Calculated properties

Compound	System	Method	Remark	Result
gaseous Ir(NMe2)3	name: tris(dimethylamido)iridium	ωB97X-D3(BJ)	-	zero-point energy 6.741 eV
dissociation of CHC* into CH* and C* on Mo/N-terminated β-Mo2N(001)	-	harmonic transition-state theory on r2SCAN+rVV10//rev-vdW-DF2	the same calculation in rev-vdW-DF2 missed its lab check on barriers; the saddle has no imaginary mode on a rigid slab; a much lower path may exist	log10 of the forward rate constant in s⁻¹ (200 °C) -4.9; log10 of the forward rate constant in s⁻¹ (300 °C) -1.8; log10 of the forward rate constant in s⁻¹ (400 °C) 0.3; log10 of the backward rate constant in s⁻¹ (300 °C, per site at unit coverages) -12.3
freestanding ZrO2 membrane with (112) faces and 8 cation layers, derived from the tetragonal P42/nmc polymorph	planes indexed using lattice constants 3.6, 3.6, 5.2 Å, after adsorption of 4 H2O on each face of the 37 Å² cell	PBEsol on r2SCAN+rVV10 geometries	not checked against measurements	energy of the crystal that it was cut from relative to the bulk monoclinic (P21/c) phase 78.7 meV per cation
bixbyite indium oxide	Mg–vacancy complex (Mg_In–Va_In), charge 0, spin 1, on the In site with 6 O at a mean 2.18 Å and the In site with 6 O at a mean 2.19 Å, about C1 symmetry, nucleus: O with 1 O at 1.21 Å, with the most spin	r2SCAN on HSE06 geometries	in a test radical the isotropic part was over 25% off the all-electron value	isotropic ¹⁷O hyperfine coupling a -57.3 MHz; axial ¹⁷O hyperfine coupling b (A∥ = a + 2b) 43.1 MHz